Calculated properties

Q: What does r²SCAN+D3(BJ)-ATM give for Mg2GeO4 [Fddd]?
A: The hole mass (harmonic mean over directions) is 1.501 m_e.

Task: estimate the r²SCAN+D4 result for MgAg2SiTe4 [I-42m].
Answer: hole mass (harmonic mean over directions) 0.281 m_e

Q: What does DFT-PBEsol give for ordered Ba0.8Ca0.2F2 [I4/m] (remark: doubtful)?
A: The hole mass (harmonic mean over directions) is 3.573 m_e.

Q: What does DFT (LDA) give for Hf2ZrSn2S10 [Cm] (remark: doubtful: the gap is so narrow that the bands may be inverted)?
A: The hole mass (harmonic mean over directions) is 0.709 m_e.

Task: estimate the AM05 result for K2LiBP2 [C2/m].
Answer: hole mass (harmonic mean over directions) 0.840 m_e

Task: estimate the BEEF-vdW result for Rb2KAt3 [P-3m1].
Answer: hole mass (harmonic mean over directions) 1.013 m_e

Q: What does GAM give for ordered Sc0.2Al0.8N [Immm]?
A: The hole mass (harmonic mean over directions) is 0.474 m_e.

Q: What does DFT-PBEsol give for MgCd4S5 [I-4m2]?
A: The hole mass (harmonic mean over directions) is 0.381 m_e, the shear modulus (Hill average) is 17.66 GPa, the Young's modulus (Hill average) is 48.28 GPa, the elastic constant C11 is 90.55 GPa and the elastic constant C12 is 38.01 GPa.

Q: What does mBEEF give for Ag2HgGeS3Te [Cm]?
A: The hole mass (harmonic mean over directions) is 0.794 m_e.

Task: estimate the r²SCAN+D3(BJ) result for GaAlSe3 [Cmc21].
Answer: hole mass (harmonic mean over directions) 0.635 m_e

Task: estimate the mTASK result for Ca3MgS2O2 [Cmmm].
Answer: hole mass (harmonic mean over directions) 1.064 m_e

Q: What does DFT-r2SCAN give for C8N4H24BrCl [P2_1] (remark: doubtful)?
A: The hole mass (harmonic mean over directions) is 3.866 m_e.

Task: estimate the DFT (LDA) result for a sheet of Ge3S2I2 [C2/m] (1 layer) (remark: doubtful).
Answer: hole mass (harmonic mean over directions) 0.125 m_e

Q: What does revTPSS give for ScAsO4 (scandium arsenate) [Cmcm] (remark: doubtful)?
A: The hole mass (harmonic mean over directions) is 2.722 m_e.

Q: What does optB88-vdW give for BiSbSTe2 [Cm]?
A: The hole mass (harmonic mean over directions) is 0.255 m_e.

Q: What does DFT-PBEsol give for NaLiH6Si4O12 [Cc]?
A: The hole mass (harmonic mean over directions) is 7.386 m_e, the shear modulus (Hill average) is 28.06 GPa, the Young's modulus (Hill average) is 68.42 GPa, the highest zone-centre vibration of the computed cell is 3466 cm⁻¹, the energy of mixing from NaH3Si2O6 and LiH3Si2O6 in the Fdd2 structure is 0.087 meV/atom and the Poisson's ratio (Hill average) is 0.219.

Task: estimate the DFT (LDA) result for GaAl3As2Sb2 [Cm].
Answer: hole mass (harmonic mean over directions) 0.165 m_e, shear modulus (Hill average) 37.26 GPa, Young's modulus (Hill average) 93.56 GPa, Poisson's ratio (Hill average) 0.256, Vickers hardness (empirical estimate) 5.626 GPa and longitudinal speed of sound in a polycrystal 5.029 km/s

Q: What does DFT-PBEsol give for Ga3AlAs4 [Amm2]?
A: The hole mass (harmonic mean over directions) is 0.101 m_e.

Q: What does DFT-HSE06 give for Cs2GeBr6 [Fm-3m] (remark: doubtful)?
A: The hole mass (harmonic mean over directions) is 1.564 m_e.

Task: estimate the DFT-PBEsol result for LaYGa2O6 [R32].
Answer: hole mass (harmonic mean over directions) 1.620 m_e and highest zone-centre vibration of the computed cell 700.4 cm⁻¹

Task: estimate the DFT-PBEsol result for ordered Zn0.375Cd0.625S [Pm].
Answer: hole mass (harmonic mean over directions) 0.361 m_e and energy of mixing from CdS and ZnS in the R3m structure 15.40 meV/atom

Task: estimate the DFT-r2SCAN result for Ga2BAs2Sb [Imm2].
Answer: hole mass (harmonic mean over directions) 0.141 m_e

Q: What does DFT-r2SCAN give for Cu3AgNb4O12 [P1] (remark: doubtful)?
A: The hole mass (harmonic mean over directions) is 2.626 m_e.

Q: What does DFT-r2SCAN give for Ca2ZrPbO6 [R3]?
A: The hole mass (harmonic mean over directions) is 2.377 m_e, the shear modulus (Hill average) is 64.96 GPa, the Young's modulus (Hill average) is 168.9 GPa, the elastic constant C11 is 253.7 GPa, the elastic constant C12 is 120.5 GPa and the elastic constant C13 is 91.96 GPa.